First-principles data

Within DD-PBE0 on HSE06 geometries, S on C's site next to interstitial C in 4H-SiC (P63mc) (4H polytype, charge +1, spin 1/2, on the hexagonal site of C, about C1 symmetry, nucleus: C with 4 Si at 1.86 to 1.89 Å, 2.91 Å from the atom with the most spin) is found to have a ¹³C Fermi contact term a of 22.1 MHz, a ¹³C anisotropic hyperfine parameter b (A∥ = a + 2b) of 2.69 MHz and a net spin within the atom's Voronoi cell of 0.026 electrons.